Calculations on the recoil ejection of GaCl from the surface of pristine GaAs(110) after an uptake of 3.0 Cl atoms nm⁻² (outward-normal kick to the whole GaCl group incl. shared ligands, 3 Ga-As and 1 Cl-Ga bonds to the surface, Ga 1.91 Å below the highest atom, 1.35 nm² cell, 0 K) with r²SCAN yield a mean length of its Ga-As bonds to the surface (before the kick) of 2.55 Å, a length of its Cl-Ga bond to the surface (before the kick) of 2.33 Å, a Ga-Cl bond length within the group (before the kick) of 2.56 Å, a total Bader charge of the group (before the kick) of 0.12 e, a Bader charge of the kicked Ga (before the kick) of 0.75 e and a mean Bader charge of the As bonded to it (before the kick) of -0.48 e.